Calculated properties

1. magnesium hafnate in R3c: r²SCAN volumetric mass density 7.33 g cm⁻³, energy relative to competing phases 32 meV/atom, cohesive energy E_c 6.76 eV atom⁻¹
2. Sc2Co2Ni15 in R-3m: r²SCAN net spin moment 0.59 μ_B/atom
3. V2SiO5 in I41/amd: r2SCANh formation energy per atom -2.93 eV atom⁻¹
4. LaGaOS2 in Pbcm: DD-r2SCANH with spin-orbit coupling smallest vertical gap relative to the band gap E_g, both from DD-r2SCANH 0.03 eV